Crystal	Symmetry	Case	Method	Remark	Result
Cs2PbF2Br2Cl2	Fmmm	-	HSE06	-	formation energy -1.71 eV/atom
MnMo₇	P4/mmm	biaxially strained by +0.8% in the (100) plane	PBEsol+DMFT	-	largest long-lived d-shell local moment in the paramagnetic state 1.583 μB; largest instantaneous d-shell moment m_inst 2.524 μB; quasiparticle mass renormalisation 1.901
V₇Pd₉	I4/mmm	-	r2SCAN	-	mass density 9.746 g/cc; avg. NN distance rNN 2.674 Å; a 7.582 Å; c 7.792 Å; mean V-site bond distance (CN = 12) 2.702 Å
TiMnInC	P6₃mc	-	SevenNet-0 (machine-learned potential)	without LO-TO splitting	highest optical phonon frequency at Γ 509 cm⁻¹
TiCo4Cu	F-43m	-	EAM (force field)	-	frequency of the lowest Γ-point optical mode (negative values denote imaginary frequencies) -29.17 cm⁻¹
BaAu₂AlGa	Pmm2	[010], [001] shear strain component = +1.2%	SOGGA11	-	calculated energy band gap 0.00 eV
Co₂Pt₃Pd₂	C2/m	magnetic ordering: ferromagnetic	vdW-DF-C09	-	D(E) averaged from about 0.4 eV below to about 0.4 eV above EF 1.179 states/eV per atom; spin polarization around the Fermi energy -39.35 %; largest on-site spin moment 1.940 μB
Mn₂Hf₂CSi₂	I4/mmm	AFM stacking of FM (001) layers	HISS	doubtful: it includes the strain energy of another functional's geometry	energy referenced to the solution from a ferromagnetic initial guess -28.36 meV per Mn atom
Pb₅HgS₃Te₃	P3m1	-	r2SCAN+rVV10	-	mean atomic volume 29.1 A^3/atom
Sc₂AsSb	R3̄m	-	PBEsol	-	D(E) averaged from about 0.2 eV below to about 0.2 eV above EF 0.199 states/eV per atom; avg. Fermi velocity vF 6.691 10⁵ m/s; G_VRH 44.09 GPa; VRH Young's modulus 112.1 GPa; structural energy difference relative to the P63/mmc form 6.98 meV atom⁻¹; Poisson's ratio (Voigt–Reuss–Hill average) 0.271
SnGe₃Si₆	Imm2	-	MACE-MPA-0 (machine-learned potential)	-	B0 72 GPa
CdHg₃STe₃	Amm2	biaxially strained by +2% in the (001) plane	PBEsol	-	mean atomic volume 32.4 A^3/atom
Li₂Ba₂SbBi	P6̄m2	[0001], [112̄0] shear strain component = +3%	PBEsol	-	calculated energy band gap 0.48 eV
C₄H₅N₃O₅	P1̄	biaxially strained by +1.5% in the (001) plane	rVV10	-	calculated smallest valence-to-conduction band gap at the same k-point 2.501 eV
SnGeSSe	Pm	+0.75% shear strain between [100] and [001]	HSE06	-	calculated energy band gap 0.69 eV
Pb2ZrTiO6	Pmm2	-0.75% biaxial strain in the (001) plane	MACE-MPA-0 (machine-learned potential)	doubtful: it relaxed to a cell whose proportions differ from the given one's by over 8%	elastic strain energy 0.271 meV atom⁻¹; mean in-plane stress (negative in compression) -0.360 GPa
SrPbZn₂O₂S₂	P3m1	-	DD-r2SCANH	-	calculated energy band gap 3.77 eV
Pd4CoIr7	C2	-	PBEsol	-	net magnetic moment μ 0.22 μB/atom
CsHgGaF₆	P312	-	PET-MAD-S 1.6 (machine-learned potential)	-	formation energy -2.55 eV/atom
Zr₄Pt₄SiGe₃	Pm	-	PBEsol	-	calculated energy band gap 0.00 eV
SrRuFeO₆	P3̄1c	-	PBEsol+DMFT	-	largest long-lived d-shell local moment in the paramagnetic state 2.869 μB; largest instantaneous d-shell moment m_inst 3.118 μB
CS₂	P4₂/mnm	at a pressure of 2 GPa	MGGAC	-	me* 0.96 mₑ
ZnGaSnBi₃	Imm2	-	r2SCAN	-	θD from elastic constants 167.7 K
Mg₆SnSSe₆	R3m	-	PBEsol	-	G_VRH 40.07 GPa; VRH Young's modulus 99.63 GPa; single-crystal elastic constant C11 112.9 GPa; single-crystal elastic constant C12 37.54 GPa; single-crystal elastic constant C13 40.71 GPa
Co₂Pt₂Ni₃	C2/m	-	PBEsol	-	a 8.106 Å; b-axis length 3.594 Å; c 5.772 Å; mass density 13.67 g/cc; avg. NN distance rNN 2.523 Å; cell angle beta (conventional cell) 98.68 degrees
SbRuO₃	Pm3̄m	-	revTPSS	doubtful	D(E) averaged from about 0.2 eV below to about 0.2 eV above EF 0.691 states/eV per atom; spin polarization around the Fermi energy -47.77 %; largest on-site spin moment 0.759 μB
TeAsI	C2/m	-	HSE06+D3	-	mean atomic volume 32.0 A^3/atom
Ir3Au	P4/mmm	-	SCAN	doubtful: it includes the strain energy of another functional's geometry	formation energy 0.25 eV/atom
Mn6FeGaC2	Fm-3m	-	MACE-MPA-0 (machine-learned potential)	-	longitudinal wave speed cL in a polycrystal 5.738 km/s; S-wave velocity of the polycrystalline material 3.328 km/s; θD from elastic constants 493.2 K
θ-TaN	P6̄m2	[11̄00], [112̄0] shear strain component = +6.75%	PET-OMat-S (machine-learned potential)	-	elastic strain energy 34.79 meV atom⁻¹; τ 15.01 GPa
TlLuTe2	P63/mmc	on the lattice of CsLuTe2	CAM-B3LYP+SOC	-	calculated energy band gap 2.91 eV
Ru9Pt	P-6m2	at 5 GPa	r2SCAN	-	ΔV/V0 -1.462 %